Simulation summary

DFT (r2SCAN) run on Sc4PAsBi2 (space group P2/m, no. 10) finished: volume = 23 Å³ per atom
hybrid DFT (HSE06) run on CrSeS (space group P3m1, no. 156) finished: near-Fermi-level density of states (DOS, window half-width ≈ 0.2 eV) = 0.331 states/eV per atom, DOS spin polarization near E_F = 41.87 %, largest atomic spin magnetic moment = 2.956 Bohr magnetons
HISS run on FePdS2 (space group P-6m2, no. 187), under 4 GPa finished: total magnetic moment per atom = 0.8 μ_B/atom
r2SCAN0+SOC run on B3Al5As3Sb5 (space group R3m, no. 160) (remark: doubtful: the k-points may have missed a band edge, or a crossing of bands) finished: calculated E_gap = 0.7 eV
r2SCAN+D3(BJ) run on C2HgN2Se2 (space group C2/m, no. 12) finished: directional harmonic mean hole mass ⟨1/m_h*⟩⁻¹ = 0.981 m₀
hybrid DFT (HSE06) run on CaZn7O12 (space group Im-3, no. 204), at the lattice parameters of CaMn7O12 finished: calculated E_gap = 0.0 eV
DFT (r2SCAN) run on Nb3W6Ta2Mo (space group Immm, no. 71), under 1.5 GPa finished: unit-cell edge length a = 4.535 Å, lattice parameter b = 9.075 Å, lattice parameter c = 9.612 Å, density = 15.44 g/cm^3, mean nearest-neighbor separation = 2.764 Å, shortest Nb nearest-neighbour distance = 2.756 Å
rev-vdW-DF2 run on WAu4 (space group I4/m) (remark: doubtful: it includes the strain energy of another functional's geometry) finished: ΔE_f = 0.4 eV atom⁻¹
MVS run on K3TaSeTe3 (space group R3m, no. 160) finished: directional harmonic mean hole mass ⟨1/m_h*⟩⁻¹ = 0.690 m₀
DFT (r2SCAN) run on InAl5As4Sb2 (space group P3m1) finished: elastic tensor component C44 = 28.41 GPa, Voigt-Reuss-Hill Poisson ratio ν_VRH = 0.269, calculated Vickers hardness (empirical relation) = 5.261 GPa, longitudinal sound speed in the polycrystalline material = 5.094 km s⁻¹, polycrystalline transverse sound velocity = 2.863 km s⁻¹, elastic-constant Debye temperature T_D = 320.9 K
DFT-LDA run on TiSn2SSe5 (space group P3m1, no. 156) (remark: doubtful: the gap is so narrow that the bands may be inverted) finished: directional harmonic mean hole mass ⟨1/m_h*⟩⁻¹ = 0.823 m₀
DFT (PBEsol) run on La2PbTiO6 (space group R3, no. 146) finished: threshold energy for strong absorption (10 per micrometer) = 2.593 eV, reflectivity at 589 nm = 22.22 %, 589 nm refractive index = 2.783, absorption index k at 589 nm = 0.000, 193 nm refractive index = 2.120, absorption index k at 193 nm = 1.387
DFT-LDA run on CaMnCl4 (space group P2/m, no. 10) finished: total magnetic moment per atom = 0.8 μ_B/atom
rev-vdW-DF2 run on SbPTe3 (space group C2/m, no. 12) (remark: doubtful: the gap is so narrow that the bands may be crossed or inverted) finished: calculated lowest direct band-gap energy E_dir = 0.137 eV
PET-OMat-S+D3(BJ) (machine-learned potential) run on Cd5HgS5Se (space group Cm, no. 8) finished: K_0 = 57 GPa
DFT (PBEsol) run on CuAlF6 (space group P-3, no. 147), (0001) in-plane biaxial strain of -1.6% (remark: doubtful) finished: largest atomic spin magnetic moment = 0.957 Bohr magnetons, elastic strain energy = 1.773 meV per atom, direction-averaged in-plane stress σ_ip (positive for tension) = -0.947 GPa
DFT-LDA run on SnGaSiN3 (space group Cc, no. 9) finished: volume = 13 Å³ per atom
DFT (r2SCAN) run on Ti4Ag3AuHg8 (space group I4/mmm, no. 139) finished: total magnetic moment per atom = 0.5 μ_B/atom
DFT (r2SCAN) run on cobaltite (CoAsS) finished: unit-cell edge length a = 5.558 Å, lattice parameter b = 5.563 Å, lattice parameter c = 5.552 Å, density = 6.420 g/cm^3, mean nearest-neighbor separation = 2.279 Å, shortest Co–X distance (X any atom) = 2.274 Å; vs measured: a = 5.61 Å (cobaltite, on the paper's own axes), density 6.33 g/cm³ (cobaltite, natural mineral)
DFT (r2SCAN) run on NbTa5Mo6 (space group Immm, no. 71), under 3 GPa finished: volume = 16 Å³ per atom
DFT (r2SCAN) run on RhPd4Zn5 (space group P4/mmm, no. 123), uniaxial strain ∥ [001]: +3% finished: calculated E_gap = 0.0 eV
DFT (r2SCAN) run on Ti2CoIrGe2 (space group Pmc21, no. 26) finished: near-Fermi-level density of states (DOS, window half-width ≈ 0.4 eV) = 0.697 states/eV per atom, G_VRH = 85.62 GPa, VRH-averaged elastic modulus E = 223.2 GPa, Voigt-Reuss-Hill Poisson ratio ν_VRH = 0.304, longitudinal sound speed in the polycrystalline material = 5.668 km s⁻¹, polycrystalline transverse sound velocity = 3.010 km s⁻¹
rVV10+U+SOC run on LaPt3 (space group Pm-3m, no. 221) finished: near-Fermi-level density of states (DOS, window half-width ≈ 0.2 eV) = 0.626 states/eV per atom
PET-OMAD-S (machine-learned potential) run on RbAgC2 (space group P42/mmc, no. 131) finished: lowest q = 0 optical phonon frequency ν_opt (minus sign if imaginary) = 29.30 cm⁻¹